Q: What does r2SCAN meta-GGA give for Sr2Ca2Ni3C5 (C2/m)?
A: The magnitude of the Ca quadrupole coupling constant is 2.87 MHz and the highest NQR transition frequency for Ca is 0.606 MHz.

Task: estimate the r2SCAN+rVV10 result for ordered Ba0.5Sr0.5Se0.5S0.5 (R3m).
Answer: magnitude of the Sr quadrupole coupling constant 7.30 MHz, highest NQR transition frequency for Sr 1.22 MHz, EFG V_zz (Se) 0.77 ×10²¹ V/m², EFG asymmetry (Se) 0.00, EFG V_zz (S) -0.50 ×10²¹ V/m² and EFG asymmetry (S) 0.00

Task: estimate the r2SCAN meta-GGA result for GaIr3Zr2 (P63/mmc).
Answer: magnitude of the Ga quadrupole coupling constant 30.7 MHz and highest NQR transition frequency for Ga 15.3 MHz

Task: estimate the r2SCAN meta-GGA result for CuMgCa4 (F-43m).
Answer: magnitude of the Cu quadrupole coupling constant 15.0 MHz and highest NQR transition frequency for Cu 7.49 MHz

Q: What does r2SCAN+rVV10 give for Cs3I2Cl (P-3m1)?
A: The magnitude of the Cl quadrupole coupling constant is 1.42 MHz and the highest NQR transition frequency for Cl is 0.711 MHz.

Task: estimate the r2SCAN meta-GGA result for AlTa2HfC2 (P63/mmc).
Answer: magnitude of the Ta quadrupole coupling constant 756 MHz, highest NQR transition frequency for Ta 162 MHz, EFG V_zz (Al) -4.07 ×10²¹ V/m², EFG asymmetry (Al) 0.00, magnitude of the Al quadrupole coupling constant 14.4 MHz and highest NQR transition frequency for Al 4.33 MHz

Task: estimate the r2SCAN meta-GGA result for VMnCo2 (P4/mmm).
Answer: magnitude of the Mn quadrupole coupling constant 17.4 MHz, highest NQR transition frequency for Mn 5.21 MHz, EFG V_zz (Co) 5.53 ×10²¹ V/m², EFG asymmetry (Co) 0.49, magnitude of the Co quadrupole coupling constant 56.1 MHz and highest NQR transition frequency for Co 11.7 MHz

Task: estimate the r2SCAN+rVV10 result for CaLiCs2Cl5 (Cmc21).
Answer: magnitude of the Ca quadrupole coupling constant 1.90 MHz and highest NQR transition frequency for Ca 0.377 MHz

Q: What does r2SCAN+rVV10 give for RhLiRb2Br6 (P-3m1)?
A: The magnitude of the Li quadrupole coupling constant is 0.021 MHz, the highest NQR transition frequency for Li is 0.011 MHz, the EFG V_zz (Rh) is 0.51 ×10²¹ V/m², the EFG asymmetry (Rh) is 0.00, the EFG V_zz (Br) is 38.0 ×10²¹ V/m² and the EFG asymmetry (Br) is 0.10.

Task: estimate the r2SCAN+rVV10 result for In2ZnCsBr5 (I4/mcm).
Answer: magnitude of the Zn quadrupole coupling constant 4.34 MHz, highest NQR transition frequency for Zn 1.30 MHz, EFG V_zz (In) -3.49 ×10²¹ V/m², EFG asymmetry (In) 0.46, magnitude of the In quadrupole coupling constant 65.2 MHz and highest NQR transition frequency for In 10.7 MHz

Q: What does r2SCAN+U give for KNiFeP2O8 (P21/c)?
A: The magnitude of the Ni quadrupole coupling constant is 14.4 MHz, the highest NQR transition frequency for Ni is 7.90 MHz, the EFG V_zz (Fe) is 3.84 ×10²¹ V/m² and the EFG asymmetry (Fe) is 0.42.

Q: What does r2SCAN+rVV10 give for Bi2Cu2ScO4Te2 (I4/mmm)?
A: The magnitude of the Cu quadrupole coupling constant is 2.71 MHz, the highest NQR transition frequency for Cu is 1.35 MHz, the EFG V_zz (Sc) is 0.39 ×10²¹ V/m², the EFG asymmetry (Sc) is 0.00, the magnitude of the Sc quadrupole coupling constant is 2.07 MHz and the highest NQR transition frequency for Sc is 0.444 MHz.

Q: What does r2SCAN meta-GGA give for VTi2S4 (C2/m)?
A: The magnitude of the V quadrupole coupling constant is 1.29 MHz and the highest NQR transition frequency for V is 0.257 MHz.

Task: estimate the r2SCAN meta-GGA result for HfPdCu (P4/nmm).
Answer: magnitude of the Pd quadrupole coupling constant 158 MHz, highest NQR transition frequency for Pd 47.4 MHz, EFG V_zz (Cu) -0.82 ×10²¹ V/m², EFG asymmetry (Cu) 0.00, magnitude of the Cu quadrupole coupling constant 4.39 MHz and highest NQR transition frequency for Cu 2.19 MHz

Task: estimate the r2SCAN meta-GGA result for Al2ZnLa8 (Immm).
Answer: magnitude of the Al quadrupole coupling constant 4.34 MHz and highest NQR transition frequency for Al 1.30 MHz

Task: estimate the r2SCAN meta-GGA result for NiLaSb (P63mc).
Answer: magnitude of the Ni quadrupole coupling constant 20.2 MHz, highest NQR transition frequency for Ni 10.1 MHz, EFG V_zz (Sb) -4.44 ×10²¹ V/m², EFG asymmetry (Sb) 0.00, magnitude of the Sb quadrupole coupling constant 58.3 MHz and highest NQR transition frequency for Sb 17.5 MHz

Task: estimate the r2SCAN+U result for CrScTeO6 (P-31c).
Answer: magnitude of the O quadrupole coupling constant 6.16 MHz and highest NQR transition frequency for O 1.66 MHz

Q: What does r2SCAN meta-GGA give for Y2Rh2Al (C2/c)?
A: The magnitude of the Al quadrupole coupling constant is 7.93 MHz and the highest NQR transition frequency for Al is 2.33 MHz.

Task: estimate the r2SCAN meta-GGA result for LuFe4Ge2 (Pnnm).
Answer: magnitude of the Ge quadrupole coupling constant 11.1 MHz and highest NQR transition frequency for Ge 1.79 MHz

Q: What does r2SCAN meta-GGA give for La2TiAu3Ge4 (P-4m2)?
A: The magnitude of the Ti quadrupole coupling constant is 17.8 MHz and the highest NQR transition frequency for Ti is 3.81 MHz.

Task: estimate the r2SCAN meta-GGA result for PdTiZr (I4mm).
Answer: magnitude of the Ti quadrupole coupling constant 8.88 MHz, highest NQR transition frequency for Ti 1.90 MHz, EFG V_zz (Pd) -7.05 ×10²¹ V/m², EFG asymmetry (Pd) 0.00, magnitude of the Pd quadrupole coupling constant 113 MHz and highest NQR transition frequency for Pd 33.8 MHz

Q: What does r2SCAN meta-GGA give for TcCa2KN4 (Pmn21)?
A: The magnitude of the Ca quadrupole coupling constant is 3.61 MHz, the highest NQR transition frequency for Ca is 0.767 MHz, the EFG V_zz (Tc) is 4.49 ×10²¹ V/m², the EFG asymmetry (Tc) is 0.64, the magnitude of the Tc quadrupole coupling constant is 14.0 MHz and the highest NQR transition frequency for Tc is 2.25 MHz.

Q: What does r2SCAN meta-GGA give for BaPdCuP2 (I-4m2)?
A: The magnitude of the Cu quadrupole coupling constant is 6.32 MHz, the highest NQR transition frequency for Cu is 3.16 MHz, the EFG V_zz (P) is 8.13 ×10²¹ V/m² and the EFG asymmetry (P) is 0.06.

Q: What does r2SCAN meta-GGA give for IrLaGe (P63/mmc)?
A: The magnitude of the Ge quadrupole coupling constant is 47.5 MHz and the highest NQR transition frequency for Ge is 7.91 MHz.